{"compound": "Lu2AsTe", "space_group": "P-6m2, no. 187", "method": "PET-OMAD-S (machine-learned potential)", "VRH shear modulus G [GPa]": 26.40, "aggregate Young's modulus Y (VRH) [GPa]": 69.01, "max. Γ phonon freq. (computed cell) [1/cm]": 178.8, "total-energy difference E − E(ordered P63/mmc) [meV/atom]": 69.09, "Poisson's ratio from the Hill-averaged bulk and shear moduli": 0.307, "longitudinal wave speed cL in a polycrystal [km/s]": 3.211}
{"compound": "AlIn2YSb4", "space_group": "I4/mmm, no. 139", "method": "PET-MAD-S 1.6 (machine-learned potential)", "VRH shear modulus G [GPa]": 20.71, "aggregate Young's modulus Y (VRH) [GPa]": 55.74, "second-order elastic constant C11 [GPa]": 124.0, "second-order elastic constant C12 [GPa]": 25.48, "second-order elastic constant C13 [GPa]": 30.04, "second-order elastic constant C33 [GPa]": 123.3}
{"compound": "MgZn4Se4Te", "space_group": "Imm2", "method": "PET-MAD-S 1.6+D3(BJ) (machine-learned potential)", "VRH shear modulus G [GPa]": 25.80, "aggregate Young's modulus Y (VRH) [GPa]": 67.30, "Poisson's ratio from the Hill-averaged bulk and shear moduli": 0.304, "longitudinal wave speed cL in a polycrystal [km/s]": 4.273, "polycrystalline transverse sound velocity [km/s]": 2.266, "ΘD (elastic) [K]": 261.0}
{"compound": "In3Ag2Au4", "space_group": "C2/m, no. 12", "method": "PET-OMAD-S (machine-learned potential)", "VRH shear modulus G [GPa]": 18.58, "aggregate Young's modulus Y (VRH) [GPa]": 52.22, "Poisson's ratio from the Hill-averaged bulk and shear moduli": 0.405, "longitudinal wave speed cL in a polycrystal [km/s]": 2.976, "polycrystalline transverse sound velocity [km/s]": 1.190, "ΘD (elastic) [K]": 150.5}
{"compound": "ZrHf3O8", "space_group": "R-3m, no. 166", "method": "MACE-MPA-0+D3(BJ) (machine-learned potential)", "VRH shear modulus G [GPa]": 107.4, "aggregate Young's modulus Y (VRH) [GPa]": 282.4, "second-order elastic constant C11 [GPa]": 392.4, "second-order elastic constant C12 [GPa]": 154.6, "second-order elastic constant C13 [GPa]": 215.5, "second-order elastic constant C33 [GPa]": 332.0}
{"compound": "GaTl2Zr", "space_group": "I4/mmm, no. 139", "method": "PET-OMat-S (machine-learned potential)", "VRH shear modulus G [GPa]": 39.26, "aggregate Young's modulus Y (VRH) [GPa]": 99.30, "second-order elastic constant C11 [GPa]": 113.3, "second-order elastic constant C12 [GPa]": 63.64, "second-order elastic constant C13 [GPa]": 42.74, "second-order elastic constant C33 [GPa]": 110.3}
{"compound": "KCdCO3Cl", "space_group": "P-6m2", "method": "SevenNet-l3i5+D3(BJ) (machine-learned potential)", "VRH shear modulus G [GPa]": 17.38, "aggregate Young's modulus Y (VRH) [GPa]": 46.54, "second-order elastic constant C11 [GPa]": 89.11, "second-order elastic constant C12 [GPa]": 56.64, "second-order elastic constant C13 [GPa]": 21.23, "second-order elastic constant C33 [GPa]": 71.05}
{"compound": "Zn6HgTe7", "space_group": "R3m, no. 160", "method": "Stillinger-Weber (force field)", "VRH shear modulus G [GPa]": 18.98, "aggregate Young's modulus Y (VRH) [GPa]": 50.54, "second-order elastic constant C11 [GPa]": 78.46, "second-order elastic constant C12 [GPa]": 37.70, "second-order elastic constant C13 [GPa]": 34.82, "second-order elastic constant C33 [GPa]": 77.62}
{"compound": "ScAgMgSe3", "space_group": "Cm, no. 8", "method": "PBEsol", "VRH shear modulus G [GPa]": 8.58, "aggregate Young's modulus Y (VRH) [GPa]": 24.38, "Poisson's ratio from the Hill-averaged bulk and shear moduli": 0.421, "longitudinal wave speed cL in a polycrystal [km/s]": 3.822, "polycrystalline transverse sound velocity [km/s]": 1.409}
{"compound": "Al2B2P3As", "space_group": "P3m1, no. 156", "method": "PBEsol", "VRH shear modulus G [GPa]": 53.86, "aggregate Young's modulus Y (VRH) [GPa]": 137.3, "second-order elastic constant C11 [GPa]": 166.2, "second-order elastic constant C12 [GPa]": 61.13, "second-order elastic constant C13 [GPa]": 47.14, "second-order elastic constant C33 [GPa]": 292.9}
{"compound": "TiRuAs", "space_group": "P-62m", "method": "PET-OMat-S (machine-learned potential)", "VRH shear modulus G [GPa]": 71.11, "aggregate Young's modulus Y (VRH) [GPa]": 189.3, "second-order elastic constant C11 [GPa]": 301.2, "second-order elastic constant C12 [GPa]": 135.2, "second-order elastic constant C13 [GPa]": 135.4, "second-order elastic constant C33 [GPa]": 267.6}
{"compound": "Mo11Co", "space_group": "Immm, no. 71", "method": "EAM (force field)", "VRH shear modulus G [GPa]": 112.8, "aggregate Young's modulus Y (VRH) [GPa]": 291.6, "Poisson's ratio from the Hill-averaged bulk and shear moduli": 0.293, "longitudinal wave speed cL in a polycrystal [km/s]": 6.208, "polycrystalline transverse sound velocity [km/s]": 3.358, "ΘD (elastic) [K]": 448.3}
{"compound": "Pb3PdBa", "space_group": "I4mm, no. 107", "method": "r2SCAN", "VRH shear modulus G [GPa]": 15.92, "aggregate Young's modulus Y (VRH) [GPa]": 43.26, "second-order elastic constant C11 [GPa]": 70.17, "second-order elastic constant C12 [GPa]": 40.17, "second-order elastic constant C13 [GPa]": 42.17, "second-order elastic constant C33 [GPa]": 70.68}
{"compound": "SnMgO2", "space_group": "I4mm, no. 107", "method": "r²SCAN+D3(BJ)", "VRH shear modulus G [GPa]": 27.01, "aggregate Young's modulus Y (VRH) [GPa]": 72.35, "second-order elastic constant C11 [GPa]": 125.9, "second-order elastic constant C12 [GPa]": 115.1, "second-order elastic constant C13 [GPa]": 34.12}
{"compound": "K2BrI", "space_group": "P4/mmm, no. 123", "method": "PET-OMat-S (machine-learned potential)", "VRH shear modulus G [GPa]": 6.35, "aggregate Young's modulus Y (VRH) [GPa]": 16.09, "second-order elastic constant C11 [GPa]": 19.65, "second-order elastic constant C12 [GPa]": 10.72, "second-order elastic constant C13 [GPa]": 4.24, "second-order elastic constant C33 [GPa]": 26.06}
{"compound": "Ag3Ti4", "space_group": "I4/mmm, no. 139", "method": "MACE-MPA-0 (machine-learned potential)", "VRH shear modulus G [GPa]": 38.41, "aggregate Young's modulus Y (VRH) [GPa]": 103.8, "second-order elastic constant C11 [GPa]": 193.1, "second-order elastic constant C12 [GPa]": 57.19, "second-order elastic constant C13 [GPa]": 100.2, "second-order elastic constant C33 [GPa]": 141.9}
{"compound": "BiLuO3", "space_group": "R3c, no. 161", "method": "PBEsol", "VRH shear modulus G [GPa]": 33.39, "aggregate Young's modulus Y (VRH) [GPa]": 89.49, "second-order elastic constant C11 [GPa]": 166.8, "second-order elastic constant C12 [GPa]": 104.0, "second-order elastic constant C13 [GPa]": 55.45, "second-order elastic constant C33 [GPa]": 114.1}
{"compound": "RhHf", "space_group": "P4/mmm, no. 123", "system": "at the lattice parameters of TiRh", "method": "PET-OMat-S (machine-learned potential)", "VRH shear modulus G [GPa]": 80.79, "aggregate Young's modulus Y (VRH) [GPa]": 224.0, "second-order elastic constant C11 [GPa]": 418.3, "second-order elastic constant C12 [GPa]": 268.5, "second-order elastic constant C13 [GPa]": 288.9, "second-order elastic constant C33 [GPa]": 433.9}
{"compound": "SnNiYLi", "space_group": "F-43m, no. 216", "method": "PET-OMat-S (machine-learned potential)", "VRH shear modulus G [GPa]": 54.11, "aggregate Young's modulus Y (VRH) [GPa]": 132.9, "second-order elastic constant C11 [GPa]": 146.1, "second-order elastic constant C12 [GPa]": 49.27, "second-order elastic constant C44 [GPa]": 58.27, "Poisson's ratio from the Hill-averaged bulk and shear moduli": 0.228}
{"compound": "NiFeCaSi2", "space_group": "I-4m2, no. 119", "method": "MACE-MPA-0 (machine-learned potential)", "VRH shear modulus G [GPa]": 65.61, "aggregate Young's modulus Y (VRH) [GPa]": 162.5, "second-order elastic constant C11 [GPa]": 194.2, "second-order elastic constant C12 [GPa]": 39.89, "second-order elastic constant C13 [GPa]": 73.36, "second-order elastic constant C33 [GPa]": 170.0}
{"compound": "Ag2Lu", "space_group": "P6/mmm, no. 191", "method": "PET-MAD-S 1.6 (machine-learned potential)", "VRH shear modulus G [GPa]": 22.39, "aggregate Young's modulus Y (VRH) [GPa]": 61.31, "second-order elastic constant C11 [GPa]": 133.8, "second-order elastic constant C12 [GPa]": 91.51, "second-order elastic constant C13 [GPa]": 45.61, "second-order elastic constant C33 [GPa]": 96.82}
{"compound": "IrBO3", "space_group": "R-3c, no. 167", "method": "PBEsol", "VRH shear modulus G [GPa]": 105.9, "aggregate Young's modulus Y (VRH) [GPa]": 278.3, "second-order elastic constant C11 [GPa]": 485.4, "second-order elastic constant C12 [GPa]": 214.4, "second-order elastic constant C13 [GPa]": 200.6}
{"compound": "Cu2CoMnTe4", "space_group": "P-42m, no. 111", "method": "PET-OMat-S (machine-learned potential)", "VRH shear modulus G [GPa]": 13.66, "aggregate Young's modulus Y (VRH) [GPa]": 33.35, "max. Γ phonon freq. (computed cell) [1/cm]": 240.4, "Poisson's ratio from the Hill-averaged bulk and shear moduli": 0.221, "longitudinal wave speed cL in a polycrystal [km/s]": 2.443, "polycrystalline transverse sound velocity [km/s]": 1.462}
{"compound": "Ag2Sb2MnTe6", "space_group": "C2/m", "method": "MACE-MPA-0 (machine-learned potential)", "VRH shear modulus G [GPa]": 12.19, "aggregate Young's modulus Y (VRH) [GPa]": 32.57, "Poisson's ratio from the Hill-averaged bulk and shear moduli": 0.335, "longitudinal wave speed cL in a polycrystal [km/s]": 2.742, "polycrystalline transverse sound velocity [km/s]": 1.365, "ΘD (elastic) [K]": 147.6}